DFT results

- Al3InN4 (P63mc), +2% biaxial strain in the (0001) plane: HSE06@PBE calculated band gap 3.7 eV
- orthorhombic ordered W0.25Mo0.75S2 (Imm2), biaxial ε∥ = +3%, (010) plane: PBE+D3(BJ) lattice constant a 3.244 Å, lattice constant b 23.93 Å, lattice constant c 5.620 Å, density 5.542 g/cm³, mean distance to the nearest neighbour 2.421 Å, shortest distance from Mo to its first shell of neighbours 2.421 Å
- orthorhombic ZrTaC2 (Imma): MACE-MPA-0 (machine-learned potential) energy relative to the R-3m order 20.82 meV/atom
- rhombohedral Na2TaNbO6 (R3): MACE-MPA-0 (machine-learned potential) volume 13 Å³ per atom
- A-type yttrium oxide (P-3m1), (0001) biaxial strain, ε∥ = +1%, ε⊥ = 0: PET-OMat-S (machine-learned potential) energy relative to the unstrained cell 3.199 meV/atom, mean in-plane stress, positive in tension 3.603 GPa
- hexagonal KSrCO3F (P-6m2), biaxial ε∥ = +2%, (0001) plane: PBE strain normal to the (0001) plane -0.710 %
- Rh5B4 (P63/mmc), at 15 GPa: PBEsol density of states within about 0.4 eV of the Fermi level 0.305 states/eV per atom
- Ca2CuO2Br2, ultrathin sheet, +1.6% in-plane biaxial strain: r2SCAN work function 5.7 eV
- trigonal ordered Mg0.5Zn0.5O (P3m1), biaxial ε∥ = +1%, (11-20) plane: LDA (remark: without LO-TO splitting) top optical phonon 569 cm⁻¹
- In2SeS, sheet: LDA calculated band gap 1.7 eV
- orthorhombic MoSi (Cmmm): r2SCAN density of states within about 0.2 eV of the Fermi level 0.654 states/eV per atom, mean Fermi velocity 6.894 10⁵ m/s
- orthorhombic InLi3Se2 (Cmme): PBEsol density 2.787 g/cm³, mean distance to the nearest neighbour 2.481 Å, lattice constant a 7.339 Å, lattice constant b 9.526 Å, lattice constant c 10.01 Å, mean distance from the Se site to its first shell of neighbours 2.470 Å